Computed values

DFT-PBEsol predicts that Ag3Cu2 in P4/nmm has a mean density of states in a window of roughly ±0.2 eV centred on E_F of 0.281 states/eV per atom. rev-vdW-DF2 gives monoclinic AlGa3TeS2Se in Cm an E_f of -0.61 eV/atom. sX-LDA gives orthorhombic NaTe in Pbam a computed energy gap of 0.41 eV. DFT-r2SCAN predicts that zinc replacing aluminum (Zn_Al) in tetragonal InGa2AlP4 in I-4 (1 in 5) has a lattice parameter a of 5.575 Å, a lattice constant c of 11.09 Å, a mean dopant–neighbour distance over the 4 closest atoms of 2.373 Å and a volume change per atom of -0.177 %. r²SCAN+SOC predicts that cubic Pt7Pd in Fm-3m has a mean density of states in a window of roughly ±0.4 eV centred on E_F of 1.393 states/eV per atom. DFT (LDA) predicts that germanium replacing silicon (Ge_Si) (next to 1 Si and 3 Te) in triclinic Si2Te2I in P-1 (1 in 12) (remark: doubtful: it includes the strain energy of another functional's geometry) has a ΔE_sub of 0.18 eV. DFT-HSE06 gives a slab cut parallel to the (100) plane of Ti2Pt (about 8 Å thick, with Cu for the outermost Pt) a computed energy gap of 0.00 eV. DFT-HSE06 gives cobalt replacing tungsten (Co_W) in wolframite-type magnesium tungstate (12.5% Co) a computed max. energy gap near E_F of 2.447 eV, a computed E_LUMO − E_HOMO of 2.447 eV, a total spin magnetic moment of the cell of 3 Bohr magnetons and a maximum local spin moment of 1.036 Bohr magnetons. In experiments on undoped MgWO4 (wolframite, P2/c), the band gap is 4.06 eV (direct, optical absorption). BEEF-vdW predicts that tungsten replacing tantalum (W_Ta) in orthorhombic TaV2Si6 in C222 (1 in 4) has a mean density of states in a window of roughly ±0.4 eV centred on E_F of 0.411 states/eV per atom. r²SCAN+D3(BJ) gives S substituting for Br in ThBrCl in P21/m (1 in 8) a mean density of states in a window of roughly ±0.4 eV centred on E_F of 0.434 states/eV per atom. DFT-PBEsol gives the (010) surface of Ga3Al2P4Sb in Imm2 (5.9 Å film) a surface energy per unit area of 0.86 J/m2. DFT-PBEsol gives a slab cut parallel to the (110) plane of IrNiCuAl (about 8 Å thick) a mean density of states in a window of roughly ±0.2 eV centred on E_F of 0.722 states/eV per atom. r²SCAN+D3(BJ)-ATM predicts that the monoclinic ZnInGeAs3(010) surface in Cm (4.1 Å film) has an ionisation energy of 5.29 eV. DFT-HSE06 predicts that In5AlAs3Sb3 in P3m1 has a computed E_LUMO − E_HOMO of 0.098 eV. DFT-r2SCAN gives beta-RbCrCl3 (remark: not the ground state) an average volume per atom of 27.1 Å³ per atom. DFT-PBEsol predicts that monoclinic InZrF5 in Cm has a calculated density of 3.389 g/cm^3, a mean NN distance of 2.086 Å and a mean nearest-neighbour (NN) distance of zirconium for a coordination number of 6 of 2.020 Å. DFT-HSE06 predicts that the (101) surface of Al8Si in I4/mmm (10.8 Å film) (remark: doubtful) has a mean density of states in a window of roughly ±0.2 eV centred on E_F of 0.332 states/eV per atom. MACE-MPA-0 (machine-learned potential) predicts that hexagonal lanthanum platinum bismuthide in P63mc has an average volume per atom of 26.8 Å³ per atom. HLE16 gives Fr2ScAgCl6 in Fm-3m a computed lowest direct band-gap energy E_dir of 3.794 eV. optB86b-vdW gives antimony replacing selenium (Sb_Se) (site 2 of 4) in monoclinic silicon diselenide in P21/c (1 in 16) a total spin magnetic moment of the cell of 1 Bohr magnetons and a maximum local spin moment of 0.289 Bohr magnetons. LAK predicts that carbon replacing oxygen (C_O) in double perovskite MgLa2GeO6 (16.7% C) has a total spin magnetic moment of the cell of 2 Bohr magnetons and a maximum local spin moment of 0.800 Bohr magnetons. PET-OMAD-S (machine-learned potential) gives a neutral tungsten vacancy (V_W) (14-fold site) in tetragonal Nb3W2Mo in P4mm (24-atom cell, from the pure elements) a ΔE_f of 3.37 eV. r²SCAN+D3(BJ)-ATM gives neutral antisite cadmium on the indium sublattice (Cd_In) in monoclinic CuCd2InSe4 in Cm (32-atom cell, from the pure elements) a ΔE_f of 0.35 eV. DFT-PBEsol predicts that antimony replacing ruthenium (Sb_Ru) in Heusler NbRu2Al (25% Sb) has a mean density of states in a window of roughly ±0.4 eV centred on E_F of 0.503 states/eV per atom. DFT-PBEsol predicts that tetragonal Ru2Co4PtGeSi4 in I4mm has a mean density of states in a window of roughly ±0.4 eV centred on E_F of 0.679 states/eV per atom, a near-E_F spin polarization of -7.78 %, a maximum local spin moment of 0.627 Bohr magnetons and a mixing energy relative to RuCo2GeSi2 and RuCo2PtSi2 in the P4mm structure of -23.41 meV/atom. DFT-r2SCAN gives tetragonal Cs2PdH4 in P42/mnm a lattice parameter a of 6.201 Å, a lattice constant c of 8.917 Å, a calculated density of 3.645 g/cm^3, a mean NN distance of 2.079 Å and a mean nearest-neighbour (NN) distance of cesium for a coordination number of 8 of 3.164 Å. SCAN+rVV10 gives a neutral chlorine self-interstitial (Cl_i) in trigonal LiBaInCl6 in P312 (27-atom cell) a total spin magnetic moment of the cell of 1 Bohr magnetons and a maximum local spin moment of 0.475 Bohr magnetons. PET-OMat-S (machine-learned potential) predicts that neutral antisite cobalt on the yttrium sublattice (Co_Y) (17-fold site) in monoclinic Y3Co2Al9 in C2/m (28-atom cell, from the pure elements) has a ΔE_f of 2.59 eV. r²SCAN+SOC predicts that LaIrGe2 in Cmcm (remark: doubtful: it includes the strain energy of another functional's geometry) has an E_f of -0.89 eV/atom. DFT-r2SCAN gives a neutral titanium vacancy (V_Ti) in orthorhombic TiRhPdCu in Pmmm (32-atom cell) an average outward displacement of the defect's nearest neighbors of -0.015 Å and a maximum host-atom displacement of 0.080 Å. DFT-r2SCAN gives a neutral Cs interstitial in CsTiTe2 in C2/c (32-atom cell, from the pure elements) a ΔE_f of 0.09 eV. DFT-r2SCAN gives the tetragonal lithium gallate(110) surface in I-42d (9.5 Å film) an ionisation energy of 6.50 eV.